Simulation summary

PBEsol gives ZrSiO4 (zirconium silicate) (#119) (remark: doubtful) a hole effective mass mh* harmonically averaged over directions of 5.807 mₑ. LDA gives CdMgTe2 (P3m1) a hole effective mass mh* harmonically averaged over directions of 0.289 mₑ. GLLB-SC gives Y2CdS4 thiospinel (under biaxial strain of +1.5% in the (001) plane) a hole effective mass mh* harmonically averaged over directions of 0.775 mₑ. LDA gives scandium indium nitride (Sc2InN3) (#12) (under biaxial strain of -1.6% in the (001) plane) a hole effective mass mh* harmonically averaged over directions of 0.452 mₑ and a mean in-plane stress (negative in compression) of -7.576 GPa. PBEsol predicts that strontium phosphide (Sr3P4) (#43) (remark: doubtful) has a hole effective mass mh* harmonically averaged over directions of 1.083 mₑ. PBE gives Mg2GeSiO6 (R3) a hole effective mass mh* harmonically averaged over directions of 2.198 mₑ. PBE+D3(BJ) predicts that Mg4SnSiO8 (#216) has a hole effective mass mh* harmonically averaged over directions of 3.122 mₑ. r2SCAN predicts that GeSiO4 (P321) (+2% biaxial strain in the (0001) plane) (remark: doubtful) has a hole effective mass mh* harmonically averaged over directions of 2.240 mₑ.